Simulation summary

Within GGA-PBEsol, Zn2CdMg3Te6 (#156) is found to have a CBM effective mass of 0.11 mₑ.
Within r2SCAN meta-GGA, CaCu2O4 (I41/a) (-4.5% biaxial strain in the (001) plane) is found to have a CBM effective mass of 2.19 mₑ.
Within GGA-PBE, InGaAlN3 (Cm) is found to have a CBM effective mass of 0.15 mₑ.
Zn3Mg2O5 (#160) was studied in GGA-PBEsol, where its CBM effective mass equals 0.23 mₑ.
Within r²SCAN+D3(BJ), arsenic triiodide (#148) (2 GPa) (remark: doubtful) is found to have a CBM effective mass of 0.44 mₑ.
Within DFT-LDA, Nb2S5 (#55) (remark: doubtful: the gap is so narrow that the bands may be inverted) is found to have a CBM effective mass of 0.33 mₑ.
Within GGA-PBEsol, SnSi3O8 (#5) ((001) in-plane biaxial strain of -2.4%) is found to have a CBM effective mass of 0.71 mₑ.
Within GGA-PBEsol, MgBe3O4 (#121) is found to have a CBM effective mass of 0.46 mₑ.
Within GGA-PBE, B2 cesium hydride is found to have a CBM effective mass of 0.38 mₑ.
Within PBE+D3(BJ), Al4TeSe2S (#143) is found to have a CBM effective mass of 0.49 mₑ.
When unstrained SiC (phase not stated) is measured, the electron mass is 0.6 m_e (mean value). Within GFN1-xTB (tight binding), 24R-SiC (R3m) (-1% biaxial strain in the (0001) plane) is found to have a CBM effective mass of 0.58 mₑ.
Within r2SCAN meta-GGA, MgPb6Se7 (#166) is found to have a CBM effective mass of 0.22 mₑ.
Ga2AlBN4 (P-6m2) was studied in RPBE, where its CBM effective mass equals 0.35 mₑ.
Within GGA-PBEsol, MoWLi12N8 (#115) is found to have a CBM effective mass of 2.71 mₑ.
Experiment gives Si3N4 (amorphous) an electron mass of 0.5 m_e (film, approximate value). beta-Si3N4 (P63/m) (+0.75% biaxial strain in the (11-20) plane) was studied in GGA-PBEsol, where its CBM effective mass equals 0.50 mₑ.
MoW3Se7Te (#8) (sheared by +2.25% between the [001] and [010] axes) was studied in GFN1-xTB (tight binding) (remark: doubtful), where its CBM effective mass equals 0.67 mₑ.
Within GLLB-SC, Ba2BiTaO6 (Pmm2) (+2% uniaxial strain along [001]) (remark: doubtful) is found to have a CBM effective mass of 1.53 mₑ.
matlockite-type SrFCl (-1.5% strain applied along the [100] axis) was studied in GGA-PBEsol, where its CBM effective mass equals 0.54 mₑ.
Ni3Pd3Rb4S8 (#5) ((001) in-plane biaxial strain of +2%) was studied in GGA-PBE (remark: doubtful), where its CBM effective mass equals 1.08 mₑ.
Within GLLB-SC, MgZrO3 (Cm) (-2.4% biaxial strain in the (001) plane) (remark: doubtful) is found to have a CBM effective mass of 1.67 mₑ.
Within DFT-LDA, Zr2SnCaO6 (#25) is found to have a CBM effective mass of 0.65 mₑ.
MgSnO2 (P4mm) (at 2 GPa) was studied in PBE+D3(BJ) (remark: doubtful), where its CBM effective mass equals 0.60 mₑ.
MoW2O9 (#164) was studied in GGA-PBE (remark: doubtful: the gap is so narrow that the bands may be inverted), where its CBM effective mass equals 0.21 mₑ.
AlGaO3 (#8) ((001) in-plane biaxial strain of -2%) was studied in mBJ, where its CBM effective mass equals 0.40 mₑ.